- bare (0001) face of ruthenium, reaction Ru(tmm)(CO)3 → Ru(tmm)(CO)2* + CO* (Ru(tmm)(CO)3 = tricarbonyl(trimethylenemethane)ruthenium) at a full inhibitor layer of trichloro(propyl)silane (bound by Si(nPr)Cl3 → SiC3H7Cl* + 2 Cl*; 1.3 per nm²), 1.57 nm² cell, gas at 10 Pa: transition-state theory on rev-vdW-DF2//r2SCAN+rVV10 (remark: not checked against measurements; a higher saddle may lie on the way; the inhibitors move aside, over an unknown barrier; with estimated vibrations) log10 of the net rate per site in s⁻¹, ignoring competing reactions (150 °C) 4.2, log10 of the net rate per site in s⁻¹, ignoring competing reactions (250 °C) 4.2, log10 of the net rate per site in s⁻¹, ignoring competing reactions (350 °C) 4.1